Relaxed structures from a DFT study of the aqueous equilibrium [Ti(H3SiO4)(OH)5]²⁻ + H4SiO4 ⇌ [TiO(H3SiO4)2(OH)2]²⁻ + 2 H2O; ligand, in any protonation state: silicate

They can include metastable forms and fragments. Learned potentials proposed many of the starting structures.

A dissolved species (8 H, 11 O, 2 Si and 1 Ti atoms, charge -2, singlet), relaxed in B3LYP-D4 in a continuum of water:
22
pbc="F F F"
Ti 0.086 0.956 -1.282
O 1.15 -0.507 1.967
Si 1.929 0.883 1.545
O 1.46 1.339 0.09
O 1.618 2.102 2.618
O 3.557 0.626 1.705
O -0.61 -0.48 -0.006
Si -1.876 -1.464 0.025
O -2.449 -1.677 -1.499
O -1.394 -2.886 0.715
O -3.119 -0.96 0.997
O -0.631 -0.28 -2.684
O -1.008 2.224 -1.163
O 1.383 1.479 -2.657
H 1.902 1.974 3.534
H 3.929 -0.134 1.235
H 0.409 -0.646 1.31
H -1.834 -1.182 -2.134
H -2.078 -3.523 0.97
H -3.637 -0.202 0.69
H -0.707 0.111 -3.566
H 1.921 2.246 -2.412

A dissolved species (6 H, 10 O, 2 Si and 1 Ti atoms, charge -2, singlet), relaxed in B3LYP-D4 in a continuum of water:
19
pbc="F F F"
Ti -1.436 -0.641 0.699
O 0.238 -0.671 1.566
Si 1.653 -1.259 1.011
O 2.655 -1.766 2.217
O 2.438 -0.14 0.132
O 1.327 -2.64 0.163
O -1.413 0.909 -0.342
Si -0.439 1.691 -1.401
O 1.046 1.158 -1.521
O -0.556 3.283 -0.888
O -1.142 1.62 -2.92
O -1.411 -2.01 -0.291
O -2.862 -0.649 1.916
H 1.852 0.412 -0.535
H 0.005 3.913 -1.362
H -2.054 1.943 -2.977
H 0.388 -2.664 -0.131
H 3.18 -1.092 2.672
H -3.471 -1.398 1.993

A dissolved species (8 H, 11 O, 2 Si and 1 Ti atoms, charge -2, singlet), relaxed in B3LYP-D4 in a continuum of water:
22
pbc="F F F"
Ti 0.831 -1.25 -0.805
O -0.924 -1.75 -0.05
Si -1.791 -1.066 1.114
O -2.903 -2.072 1.793
O -2.54 0.317 0.558
O -0.877 -0.583 2.392
O 0.883 0.256 0.472
Si 0.914 1.89 0.371
O 1.727 2.35 -0.924
O 1.547 2.53 1.781
O -0.653 2.446 0.427
O 0.214 -1.726 -2.566
O 1.922 -2.403 -0.28
O 2.163 0.095 -1.897
H -0.041 -0.215 2.02
H 2.512 2.497 1.851
H -3.573 -2.472 1.221
H -1.346 1.754 0.462
H -2.952 0.275 -0.318
H 2.025 1.101 -1.562
H 2.006 0.087 -2.852
H 0.855 -2.063 -3.208

A dissolved species (8 H, 11 O, 2 Si and 1 Ti atoms, charge -2, singlet), relaxed in B3LYP-D4 in a continuum of water:
22
pbc="F F F"
Ti 1.014 0.737 -0.812
O -0.222 0.314 0.748
Si -0.515 0.828 2.242
O -0.547 -0.427 3.325
O -1.992 1.545 2.433
O 0.589 1.956 2.679
O 0.692 -1.165 -1.378
Si -0.766 -1.763 -1.704
O -1.507 -0.818 -2.844
O -1.634 -1.8 -0.296
O -0.821 -3.263 -2.375
O 2.82 0.6 -1.522
O 0.026 1.516 -1.937
O 1.767 2.143 0.39
H 0.186 -1.059 3.279
H -2.777 0.987 2.332
H 1.174 2.156 1.878
H -1.169 0.101 -2.78
H -1.27 -1.082 0.282
H -0.613 -4.019 -1.806
H 2.901 0.075 -2.332
H 2.667 2.439 0.197

A dissolved species (6 H, 10 O, 2 Si and 1 Ti atoms, charge -2, singlet), relaxed in B3LYP-D4 in a continuum of water:
19
pbc="F F F"
Ti -0.706 2.037 0.509
O -1.758 0.522 0.813
Si -1.451 -1.092 0.884
O -2.698 -1.709 1.798
O -1.718 -1.71 -0.648
O -0.001 -1.443 1.433
O 2.759 0.659 -2.144
Si 1.448 0.227 -1.245
O 0.564 1.497 -0.787
O 0.469 -0.643 -2.267
O 1.948 -0.68 0.008
O 0.159 2.583 2.091
O -1.64 3.323 -0.042
H 1.175 -1.012 0.628
H -1.046 -1.437 -1.303
H 0.86 -1.422 -2.693
H -2.588 -2.62 2.106
H 3.53 1.016 -1.679
H 0.694 1.905 2.535

A dissolved species (10 H, 12 O, 2 Si and 1 Ti atoms, charge -2, singlet), relaxed in B3LYP-D4 in a continuum of water:
25
pbc="F F F"
Ti -0.645 -0.688 -0.949
O -1.892 0.691 -0.364
Si -1.595 1.959 0.587
O -2.886 2.934 0.891
O -1.163 1.42 2.085
O -0.416 2.872 -0.117
O 0.182 -0.657 0.935
Si 1.762 -0.66 1.254
O 2.459 -1.963 0.517
O 2.153 -0.708 2.855
O 2.436 0.757 0.74
O 0.801 -1.93 -1.554
O -1.392 -0.63 -2.695
O -1.728 -2.162 -0.387
O 0.736 0.795 -1.318
H 1.952 -2.12 -0.333
H -3.185 3.515 0.176
H 1.959 0.988 -0.105
H 1.032 0.823 -2.239
H 0.143 2.258 -0.677
H 0.446 -2.819 -1.698
H 1.976 -1.531 3.332
H -0.992 -1.21 -3.358
H -1.499 -2.522 0.482
H -0.644 0.589 1.944

A dissolved species (8 H, 11 O, 2 Si and 1 Ti atoms, charge -2, singlet), relaxed in B3LYP-D4 in a continuum of water:
22
pbc="F F F"
Ti 0.41 -0.49 -0.398
O 1.439 0.573 -1.773
Si 1.361 2.179 -1.856
O 1.761 2.815 -0.38
O 2.408 2.925 -2.883
O -0.175 2.599 -2.303
O -0.691 -0.547 2.937
Si -1.363 -1.77 2.063
O -0.822 -1.729 0.555
O -2.993 -1.538 2.228
O -0.987 -3.25 2.704
O 1.563 -1.998 -0.774
O 0.873 0.454 0.955
O -1.169 0.3 -1.296
H -0.774 1.86 -2.008
H -3.575 -2.246 1.914
H 2.223 2.861 -3.832
H -1.34 -3.459 3.581
H -2.006 0.149 -0.833
H -0.047 -0.047 2.364
H 1.542 2.153 0.317
H 2.361 -1.795 -1.283

A dissolved species (10 H, 12 O, 2 Si and 1 Ti atoms, charge -2, singlet), relaxed in B3LYP-D4 in a continuum of water:
25
pbc="F F F"
Ti 0.252 0.174 -0.994
O 1.6 1.13 -0.073
Si 1.405 1.967 1.307
O 2.787 2.583 1.941
O 0.373 3.213 1
O 0.843 0.945 2.464
O -0.417 -0.605 0.67
Si -1.059 -2.095 0.938
O -2.35 -2.308 0.025
O -1.347 -2.316 2.564
O 0.179 -3.178 0.66
O -0.867 1.775 -0.897
O 0.735 0.539 -2.824
O -1.617 -0.719 -1.811
O 1.165 -1.519 -1.288
H 0.719 -2.819 -0.084
H 0.309 0.238 2.01
H -2.221 -2.038 2.876
H 3.181 3.356 1.513
H -0.263 2.919 0.293
H -1.781 1.699 -1.205
H -2.006 -1.404 -1.122
H 1.467 -1.695 -2.19
H 0.363 1.373 -3.148
H -1.45 -1.213 -2.627

A dissolved species with 12 outer waters (32 H, 23 O, 2 Si and 1 Ti atoms, charge -2, singlet), relaxed in B3LYP-D4 in a continuum of water:
58
pbc="F F F"
Ti 0.533 1.445 -1.184
O -0.984 0.776 -0.04
Si -1.558 1.105 1.432
O -0.977 0.003 2.525
O -3.19 1.058 1.549
O -1.137 2.637 1.852
O 0.508 -0.388 -2.032
Si -0.67 -1.352 -2.553
O -1.234 -0.968 -4.054
O -1.884 -1.295 -1.428
O -0.211 -2.911 -2.78
O 2.511 1.324 -1.447
O -0.137 2.432 -2.349
O 0.965 2.756 0.248
H -0.009 -0.21 2.426
H -3.686 0.198 1.635
H -0.332 2.896 1.316
H -1.477 -0.044 -4.214
H -1.691 -0.537 -0.802
H 0.063 -3.44 -1.988
H 2.753 0.557 -1.987
H 1.664 2.446 0.845
O 0.408 -4.154 -0.452
H 0.602 -5.101 -0.402
H -0.501 -4.022 -0.061
O -2.253 -2.355 2.828
H -2.073 -2.775 3.682
H -1.739 -1.507 2.81
O -2.063 -3.484 0.302
H -2.107 -3.123 1.215
H -2.079 -2.696 -0.289
O 3.658 3.49 -2.498
H 3.258 2.654 -2.117
H 4.604 3.426 -2.303
O -4.588 3.1 2.781
H -3.926 3.77 3.006
H -4.073 2.386 2.341
O 1.644 -0.508 2.157
H 1.732 -1.064 1.331
H 2.014 -1.047 2.872
O 4.067 3.937 1.54
H 3.51 4.372 0.859
H 3.895 2.977 1.408
O 1.955 -1.848 -0.138
H 1.502 -2.719 -0.159
H 1.496 -1.315 -0.83
O 3.619 1.227 1.018
H 2.985 0.678 1.525
H 3.265 1.214 0.088
O 2.342 4.956 -0.503
H 2.848 4.581 -1.259
H 1.742 4.204 -0.25
O -0.807 -4.398 -5.031
H -0.588 -3.888 -4.218
H -0.564 -5.311 -4.819
O -4.532 -1.247 1.827
H -3.83 -1.763 2.292
H -5.241 -1.134 2.478

A dissolved species with 12 outer waters (32 H, 23 O, 2 Si and 1 Ti atoms, charge -2, singlet), relaxed in B3LYP-D4 in a continuum of water:
58
pbc="F F F"
Ti 1.247 0.675 -0.786
O 0.116 0.364 0.766
Si -0.295 1.068 2.148
O -0.718 0.013 3.328
O -1.666 1.972 1.941
O 0.971 2.011 2.635
O 0.713 -1.206 -1.385
Si -0.739 -1.733 -1.841
O -1.618 -0.431 -2.359
O -1.554 -2.585 -0.7
O -0.671 -2.768 -3.131
O 2.996 0.334 -1.546
O 0.252 1.554 -1.88
O 2.143 2.055 0.312
H -0.02 -0.347 3.945
H -1.743 2.381 1.037
H 1.575 2.14 1.83
H -1.079 0.398 -2.3
H -1.487 -2.381 0.269
H -0.735 -3.722 -2.907
H 3.107 -0.444 -2.123
H 3.081 2.229 0.127
O 0.849 1.046 -4.566
H 0.654 1.194 -3.612
H 0.903 0.075 -4.676
O -2.754 3.483 3.981
H -3.642 3.121 4.115
H -2.379 2.949 3.244
O -1.763 2.831 -0.617
H -1.756 3.773 -0.841
H -0.993 2.422 -1.105
O 4.948 1.945 -0.788
H 4.297 1.264 -1.126
H 5.5 1.468 -0.151
O -1.529 -2.351 1.986
H -0.936 -3.04 2.323
H -1.26 -1.534 2.463
O 1.168 -0.912 4.98
H 1.733 -0.099 5.038
H 0.821 -1.049 5.874
O 2.779 -2.258 -2.803
H 2.423 -2.165 -3.708
H 2.006 -1.999 -2.24
O 2.563 1.415 4.757
H 2.408 2.066 5.458
H 1.99 1.704 4.002
O 1.056 -1.775 -5.017
H 0.924 -2.088 -5.924
H 0.371 -2.227 -4.471
O -3.736 0.882 -1.132
H -3.178 1.674 -0.977
H -3.106 0.265 -1.566
O -1.222 -5.154 -1.789
H -0.456 -5.619 -1.417
H -1.414 -4.435 -1.149
O -3.968 0.291 1.589
H -3.219 0.849 1.874
H -3.957 0.407 0.611

A dissolved species with 12 outer waters (34 H, 24 O, 2 Si and 1 Ti atoms, charge -2, singlet), relaxed in B3LYP-D4 in a continuum of water:
61
pbc="F F F"
Ti -0.65 -0.119 -0.761
O -1.544 1.151 0.315
Si -1.736 2.747 0.483
O -3.291 3.163 0.132
O -1.497 3.275 2.015
O -0.68 3.494 -0.537
O 0.547 -0.539 0.836
Si 2.129 -0.277 0.859
O 2.808 -1.139 -0.379
O 2.865 -0.67 2.272
O 2.439 1.345 0.679
O 0.616 -1.255 -1.875
O -1.818 0.193 -2.217
O -1.685 -1.708 -0.261
O 0.656 1.343 -1.273
H 2.095 -1.287 -1.074
H -3.732 2.499 -0.473
H 1.868 1.621 -0.097
H 1.076 1.208 -2.135
H -0.08 2.811 -0.958
H 0.31 -2.174 -1.901
H 2.794 -1.619 2.547
H -1.84 -0.387 -3.009
H -1.329 -2.217 0.486
H -0.568 3.14 2.343
O 0.848 -0.743 -4.456
H 0.831 -0.911 -3.466
H 1.551 -1.313 -4.799
O 5.254 -0.502 -1.415
H 5.89 -1.131 -1.045
H 4.376 -0.785 -1.056
O -5.006 3.914 2.162
H -4.409 3.642 1.426
H -5.889 3.928 1.766
O -4.223 1.187 -1.452
H -3.356 0.886 -1.835
H -4.411 0.465 -0.809
O -1.819 -1.591 -4.424
H -1.854 -2.313 -3.754
H -0.863 -1.405 -4.56
O 2.42 -3.266 2.969
H 2.815 -3.928 2.379
H 2.699 -3.528 3.861
O -4.249 -0.992 0.311
H -4.81 -1.741 0.062
H -3.321 -1.286 0.106
O -1.982 -3.412 -2.326
H -2.847 -3.84 -2.248
H -1.919 -2.799 -1.542
O -0.336 -2.49 2.449
H 0.497 -2.937 2.691
H -0.021 -1.717 1.912
O 1.086 2.819 2.743
H 1.198 2.131 3.438
H 1.553 2.428 1.974
O 1.619 0.652 4.425
H 2.123 0.163 3.736
H 2.271 0.857 5.113
O 5.09 1.973 -0.058
H 5.271 1.142 -0.548
H 4.168 1.846 0.252

A dissolved species with 12 outer waters (34 H, 24 O, 2 Si and 1 Ti atoms, charge -2, singlet), relaxed in B3LYP-D4 in a continuum of water:
61
pbc="F F F"
Ti 0.252 -0.191 -0.96
O -1.09 0.938 -0.047
Si -0.84 2.111 1.038
O -2.151 3.07 1.251
O -0.564 1.471 2.538
O 0.433 3.03 0.543
O 1.375 -0.233 0.594
Si 2.975 -0.153 0.729
O 3.632 -1.35 -0.213
O 3.517 -0.331 2.255
O 3.499 1.314 0.165
O 1.563 -1.339 -1.947
O -0.8 0.001 -2.596
O -0.687 -1.79 -0.314
O 1.346 1.426 -1.448
H 3.025 -1.467 -0.998
H -2.603 3.359 0.415
H 2.866 1.593 -0.55
H 1.168 1.807 -2.319
H 0.899 2.583 -0.214
H 1.335 -2.285 -1.883
H 2.848 -0.703 2.892
H -0.329 -0.241 -3.415
H -1.575 -1.899 -0.694
H -0.504 0.482 2.529
O 1.59 -1.345 3.863
H 1.447 -0.787 4.642
H 0.728 -1.335 3.382
O 6.067 1.44 -0.875
H 6.207 0.579 -1.295
H 5.151 1.389 -0.515
O -0.776 -1.294 2.425
H -1.74 -1.244 2.631
H -0.732 -1.498 1.457
O -3.484 -0.798 2.786
H -3.607 -0.483 1.861
H -3.341 0.021 3.312
O -2.75 1.493 4.237
H -3.3 2.269 4.052
H -1.956 1.605 3.663
O -3.617 0.057 0.117
H -4.182 0.835 -0.009
H -2.684 0.399 0.03
O -3.342 3.686 -1.097
H -4.239 3.32 -1.109
H -2.845 3.176 -1.79
O -1.89 2.405 -2.995
H -2.357 2.337 -3.84
H -1.498 1.499 -2.837
O 0.648 -3.989 -1.061
H 0.07 -4.472 -1.67
H 0.087 -3.239 -0.72
O 1.259 -0.731 -4.525
H 1.475 -1.011 -3.59
H 1.139 -1.558 -5.014
O -3.116 -1.439 -2.223
H -3.464 -0.951 -1.446
H -2.302 -0.929 -2.457
O 3.666 -3.838 1.026
H 4.411 -3.818 1.643
H 3.684 -2.955 0.59
